Calculations on an In atom (neighbours O at 2.03, 2.10, 2.13, 2.24 and 2.25 Å; nearest metal Ga at 3.04 Å; 2.37 Å from the defect) at an O vacancy (charge +1; the missing O was bonded to 3 In and 1 Zn; nearest metals Zn at 1.8 Å, In at 2.2 Å, In at 2.4 Å, In at 2.5 Å and Zn at 3.0 Å) in InGaZnO4 in the amorphous state with LAK on r2SCAN geometries (remark: not checked against measurements; a learned potential made the glass; the isotropic part lacks core polarization; this form is never the stable one in HSE06) yield an isotropic hyperfine constant A_iso of ¹¹⁵In of 69.0 MHz, an A_min(¹¹⁵In) (hyperfine principal value of smallest magnitude) of 62.0 MHz, an intermediate-magnitude principal value of the ¹¹⁵In hyperfine tensor of 64.0 MHz and a principal ¹¹⁵In hyperfine coupling constant of greatest magnitude of 81.0 MHz.